the reaction Al(CH3)3I* + MoI3* → Al(CH3)2I* + Mo(CH3)I3* on Mo(110) / optB88-vdW//rev-vdW-DF2 (remark: the same calculation in rev-vdW-DF2 missed its lab check; an adsorbate has partly split; a pose with a barely broken bond is lower; a bond is so stretched that an adsorbate may be little more than its pieces; close to its periodic image, so may depend on the cell's size; the barrier may be far too high, as the path may not begin at the reactant's lowest pose; only an estimate, as no saddle converged; a reactant or product has no intact minimum) / energy barrier measured from the isolated adsorbed reactants: 0.55 eV
reaction MoF* + H* → Mo* + HF* on Mo/N-terminated β-Mo2N(001) / r2SCAN+rVV10//rev-vdW-DF2 (remark: the same calculation in rev-vdW-DF2 missed its lab check; the saddle is only one stage's, and another may be higher; DFT didn't follow the whole path) / energy barrier measured from the isolated adsorbed reactants: 2.47 eV